DFT results

At the HSE06 (relaxed in HSE06) + transition-state theory with r2SCAN prefactors level, an interstitial H2 molecule in amorphous In-Ga oxide (In:Ga = 3:1) (mean over sites beside voids) (remark: a learned potential made the glass; not checked against measurements) shows a log10 k for the minimum-barrier hop of H2 to a new site (k in s⁻¹), q = 0, at 100 °C of 2.0, a log10 k for the minimum-barrier hop of H2 to a new site (k in s⁻¹), q = 0, at 250 °C of 5.0 and a log10 k for the minimum-barrier hop of H2 to a new site (k in s⁻¹), q = 0, at 400 °C of 6.7.
At the HSE06 hybrid DFT level, the point defect Ti_{Cu} in Cu2O in Pn-3m shows a dNN(Ti–O) at q = +2 of 1.86 Å, a displacement of Ti from the lattice site in charge state +2 of 1.05 Å, a dNN(Ti–O) at q = +1 of 1.89 Å and a displacement of Ti from the lattice site in charge state +1 of 0.04 Å.
According to optB88-vdW//r2SCAN+rVV10, the reaction [C2H3O2]* + MoO2Cl2 → Cl* + [C2H3O2]MoO2Cl* at a full inhibitor layer of acetic acid (bound by AcOH + OH* → C2H3O2* + H2O; 5.7 per nm²) on wz-CoO(0001) with 5.7 bridging OH nm⁻², as a model of the native oxide on cobalt (cell footprint 1.40 nm²) (remark: not checked against measurements; from a constrained structure, not a true saddle; this method nearly closes the oxide's gap) has an apparent activation energy relative to the separated reactants of -0.56 eV.
At the r2SCAN with HSE06 band edges level, the point defect B_{Ti} in cubic SrTiO3 (remark: this method missed its lab check) shows a highest stable charge q of 3 e and a lowest thermodynamically stable charge state of -1 e.
According to ωB97M-V/SMD//B3LYP-D4 with no outer waters, the aqueous conversion of [Zr(H3SiO4)(OH)4(H2O)]⁻ (distorted octahedral, singlet, ligand bound by 1 O, protonated at O ×3) to [Zr(H3SiO4)(OH)4]⁻ (trigonal bipyramidal, singlet, ligand bound by 1 O, protonated at O ×3) (balanced by liquid water; ligand, in any protonation state: silicate) (remark: not checked against measurements) has a standard Gibbs energy change at 25 °C of 4.9 kJ/mol.
At the r2SCAN meta-GGA level, the point defect Co_{i} in polar orthorhombic ZrO2 (remark: a lower state may be missing) shows an unpaired-electron count n_unp at a net charge of +4 of 1, an unpaired-electron count n_unp at a net charge of +3 of 0.0, an unpaired-electron count n_unp at a net charge of +1 of 2, an unpaired-electron count n_unp at a net charge of 0 of 1, an unpaired-electron count n_unp at a net charge of -1 of 0.0 and a Co local moment for q = +4 (PAW sphere) of 0.66 μB.
At the HISS level, Si dangling bond with two Si and one O back bonds near the interface of Si(001) with a HfO2/SiO2 stack (0.6 Å into the Si from interface 1, the upper (001) face of Si against SiO2, total charge 0, reaction: Si• + H2O → Si-OH + H) (remark: one path at one site in one model; the released atom ends up bonded, not free; an end point may not be fully relaxed; the path dips below its end; not checked against measurements) shows a reverse energy barrier of 0.77 eV.
At the transition-state theory on r2SCAN+rVV10 level, the reaction [C5H7O2]* + Ru(PhEt)(Et-chd) → [C5H7O2]Ru(PhEt)* + Et-chd (Ru(PhEt)(Et-chd) = (1-ethyl-1,4-cyclohexadiene)(ethylbenzene)ruthenium) at a full inhibitor layer of acetylacetone (enol) (bound by Hacac + NH2* → C5H7O2* + NH3; 3.4 per nm²) on amorphous Si3N4 with 4.3 NH2 and 4.3 NH per nm² (1.16 nm² cell, gas at 10 Pa) (remark: not checked against measurements; from a constrained structure, not a true saddle; its edge-sharing tetrahedra may be unusually reactive; one patch of a glass that a learned potential made; the products lie above the transition state; the slab has a lower form; with estimated vibrations) shows a log10 of the reaction probability at 250 °C of -24.6.
According to HSE06 on r2SCAN geometries, 4H-SiC (P63mc) with Ga on 2.78% of the Si sites (1.3×10²¹ cm⁻³) (periodic array of neutral dopants, site beside 4 C (hexagonal), at the undoped r2SCAN lattice, site symmetry 3m, no spin-orbit coupling) (remark: not checked against measurements) has a calculated EC − EV of the undoped host of 3.137 eV.
According to r2SCAN-D4/SMD//B3LYP-D4, aqueous Si–N bond cleavage by HF2⁻ at a Si(OH)-NH corner site of the Si4(NH)6 cage model of silicon nitride (other corners H-terminated) (microsolvated by 3 additional H2O, c(etchant) = 1 mol/L, direct path without an adduct) (remark: this method missed its lab check; the change with temperature is unreliable; ωB97M-V's Si-N barriers are far below those from measured etch rates) has a log10(k_Eyring/s⁻¹) per bond at 80 °C with 1 mol/L etchant of 7.1.
According to B2GP-PLYP-D3(BJ)//ωB97X-D3(BJ), MoCl4⁺ formation from gas-phase MoFCl4 (e⁻ + MoFCl4 → MoCl4⁺ + F + 2e⁻) (remark: not checked against measurements) has a thermochemical threshold Eth(0 K) of 11.98 eV.
According to B3LYP-D4/C-PCM, the first Si-N cleavage intermediate (silicon nitride cluster model Si(NH2)(OH)2-N(SiH3)2, etching species OH⁻, aqueous) (3 further explicit waters, etchant at 1 mol/L, associative path; at this point: adduct) has a length of the Si–N bond to the leaving group of 1.782 Å.